With r2SCAN+rVV10, we obtain for vanadium telluride (VTe2) in No. 12 a site-resolved magnetic moment (V) of 1.62 Bohr magnetons.

With r2SCAN meta-GGA, we obtain for intermetallic Mg3In2Sn4 in No. 12 an average volume of magnesium atoms by Bader partitioning of 8.4 Å^3, an average volume of indium atoms by Bader partitioning of 28.9 Å^3 and an average volume of tin atoms by Bader partitioning of 34.7 Å^3.

Calculations on strontium nickel boride (SrNi5B2) in No. 71 with r2SCAN meta-GGA yield an ε″ (interband, 3 eV) of 12 and an ε″ (interband, 5 eV) of 4.8.

Calculations on intermetallic LaY2Cu4Ga2 in No. 12 with r2SCAN meta-GGA yield a volume-normalised absorption cross-section of a small spherical particle in water over 400–700 nm of 27 μm²/μm³ and a volume-normalised absorption cross-section of a small spherical particle in water over 700–1350 nm of 4.5 μm²/μm³.

With r2SCAN+U, we obtain for potassium manganese chromium oxide (KMnCr2O8) in No. 2 a magnetic moment of 0.00 μ_B/atom.

With r2SCAN meta-GGA, we obtain for Am2Ti2O5S2 in I4/mmm an absolute value of the spin moment μ_S at the Am site (SOC included) of 5.36 Bohr magnetons and a net spin moment with SOC of 11.68 μB per formula unit.

With r2SCAN meta-GGA, we obtain for KLiPuO3 in P21/m a site-resolved magnetic moment (Pu) of 3.50 Bohr magnetons.

Calculations on intermetallic Y4PtZn in No. 216 with r2SCAN meta-GGA yield a nearest-neighbour Y–Pt distance of 2.83 angstrom, a smallest zinc–zinc separation d_min of 3.03 angstrom and a nearest-neighbour Y–Zn distance of 3.25 angstrom.

Calculations on intermetallic Ag3Al5 in No. 12 with r2SCAN meta-GGA yield a K_0 of 98 GPa.

With r2SCAN+rVV10, we obtain for intermetallic Ba6PdPt2 in No. 162 an ε″ (interband, 0.5 eV) of 30, an ε″ (interband, 0.75 eV) of 22, an ε″ (interband, 1 eV) of 17, an ε″ (interband, 1.25 eV) of 14, an ε″ (interband, 1.5 eV) of 11 and an ε″ (interband, 2 eV) of 7.9.

With r2SCAN meta-GGA, we obtain for intermetallic Zr2AuIn in No. 123 a plasma frequency of 4.62 eV, a √⟨v_F²⟩ of 4.81 ×10⁵ m/s, a resistivity–mean free path product (ρλ) of 12.1 ×10⁻¹⁶ Ω m², a minimum plasma frequency of 3.63 eV, a maximum plasma frequency of 5.05 eV and a product of resistivity and electron mean free path along the most favourable axis of 9.83 ×10⁻¹⁶ Ω m².

With r2SCAN+rVV10, we obtain for Sr3OTe2 in No. 15 an energy above the ground-state hull of 53 meV/atom, a cohesive energy per atom of 4.60 eV per atom, a ρ_calc of 4.69 g cm⁻³ and a formation energy per atom including spin-orbit coupling of -2.316 eV per atom.